Computed values

We ran r2SCAN+rVV10 on the reaction Hf-O + NH3 → Hf-NH2 + H-O of one molecule with one Hf-O bond in HfAl2O5 with an amorphous structure (at a typical 2.12 Å Hf–O bond (attacked Hf with CN = 6 to O, leaving O bound to 2 Al + 1 Hf, angles 117° and 132° to the bond), at the saddle point) (remark: a learned potential made the glass; other bonds change too; the attacked bond doesn't fully break) and found that its imaginary wavenumber with the rest of the glass held still is 106 cm-1, its distance from the attacked Hf to the leaving O is 2.13 Å, its distance from the attacked Hf to the molecule's N is 2.58 Å, its distance from the molecule's N to the transferred H is 1.75 Å and its distance from the leaving O to the transferred H is 0.98 Å.
When the reaction Al-O + H2 → Al-H + H-O of one molecule with one Al-O bond in Zr2Al2O7 with an amorphous structure (TS, typical Al–O bond of 1.83 Å, attacked Al: 5 O, leaving O: 2 Al, 1 Zr at 105°, 152° to the bond) is calculated with r2SCAN+rVV10 (remark: a learned potential made the glass; other bonds change too), the imaginary wavenumber with the rest of the glass held still is 591 cm-1, the distance from the attacked Al to the leaving O is 2.86 Å, the distance from the attacked Al to the molecule's attacking H is 1.76 Å, the distance from the molecule's attacking H to the transferred H is 1.04 Å and the distance from the leaving O to the transferred H is 1.19 Å.
We ran r2SCAN+rVV10 on the reaction Sr-O + NH3 → Sr-NH2 + H-O of one molecule with one Sr-O bond in SrTiO3 with an amorphous structure (at one 2.5 Å bond picked as typical, with the attacked Sr bonded to 8 O, and the leaving O to 1 Ti and 4 Sr at angles of 87°, 95°, 104° and 105° to the bond, at the transition state) (remark: a learned potential made the glass; other bonds change too; the attacked bond doesn't fully break) and found that its imaginary wavenumber with the rest of the glass held still is 833 cm-1, its distance from the attacked Sr to the leaving O is 2.63 Å, its distance from the attacked Sr to the molecule's N is 3.20 Å, its distance from the molecule's N to the transferred H is 1.42 Å and its distance from the leaving O to the transferred H is 1.17 Å.
We ran r2SCAN+rVV10 on the reaction Na-O + NH3 → Na-NH2 + H-O of one molecule with one Na-O bond in Na2Si2O5 with an amorphous structure (barrier top at a typical 2.28 Å bond, attacked Na 5-fold coordinated by O, leaving O bound to 1 Si and 3 Na at 86°, 99° and 134° to the bond) (remark: a learned potential made the glass; other bonds change too) and found that its imaginary wavenumber with the rest of the glass held still is 205 cm-1, its distance from the attacked Na to the leaving O is 3.01 Å, its distance from the attacked Na to the molecule's N is 2.54 Å, its distance from the molecule's N to the transferred H is 2.35 Å and its distance from the leaving O to the transferred H is 0.98 Å.